According to HSE06, hexagonal CaAs2O6 in P63/mcm, hexagonal has a calculated bandgap energy of 5.65 eV.
According to r²SCAN+D4, trigonal Si8Sb6As8Te9 in P312, trigonal has a calculated bandgap energy of 0.74 eV.
At the HSE06+D3 level, orthorhombic Ag2CdGeO4 in Pmn21, orthorhombic shows a calculated bandgap energy of 1.45 eV.
At the r²SCANh level, orthorhombic DyScS3 in Pnma, orthorhombic (remark: 4f levels left out) shows a calculated bandgap energy of 2.73 eV.
According to r²SCAN, zinc aluminate spinel has a calculated bandgap energy of 4.77 eV.
According to HSE06, cubic CuBe6AlSe8 in F-43m, cubic has a calculated bandgap energy of 2.40 eV.
At the HSE06 level, orthorhombic zinc germanium arsenide in Pna21, orthorhombic shows a calculated bandgap energy of 1.05 eV. Experiment gives ZnGeAs2 (I-42d) a band gap of 1.15 eV.
According to DD-r²SCANH with spin-orbit coupling, tetragonal FeGa2Al in P-421m, tetragonal has a calculated bandgap energy of 0.76 eV.